* Cs2MnCl5Br (I4mm, no. 107), 120° spin spiral: GGA-PBEsol net spin moment 0.00 μB per atom
* NdHI2 (R3m, no. 160): rVV10 (remark: not the ground state) net spin moment 0.75 μB per atom
* SmOF (P4/nmm): PBEsol+SOC net spin moment 1.65 μB per atom
* CrNi6Sn (P4/mmm, no. 123): MS0 net spin moment 0.65 μB per atom
* Co3PtPd (R3m, no. 160), in the ferromagnetic phase: GGA-PBEsol net spin moment 1.18 μB per atom
* CaNi5 (P6/mmm, no. 191): GGA-PBEsol net spin moment 0.35 μB per atom
* Mn2CrTe6 (C2/m): mBEEF net spin moment 0.96 μB per atom
* NaLi2MoF6 (R-3, no. 148): DSH net spin moment 0.30 μB per atom
* V2Co3Cu (Amm2, no. 38): GGA-PBEsol net spin moment 0.18 μB per atom
* TiReFe4 (F-43m, no. 216): r²SCAN net spin moment 1.72 μB per atom
* DyPtPb (F-43m, no. 216), cell parameters taken from DyAuPb: HSE net spin moment 1.81 μB per atom
* gamma-MnS (P63mc), at 1.5 GPa: HSE (remark: not the ground state) net spin moment 2.50 μB per atom
* Ta2Cr2AlC3 (P63/mmc), +1% biaxial strain in the (0001) plane: MGGAC net spin moment 0.40 μB per atom
* AuNiO2 (C2/c, no. 15), cell parameters taken from AgNiO2: GGA-PBEsol net spin moment 0.19 μB per atom
* Ti2Co4GaAl (I-4m2, no. 119): MS-B86bl net spin moment 0.25 μB per atom
* Pd3CoPtNi5 (Pm): BEEF-vdW net spin moment 0.64 μB per atom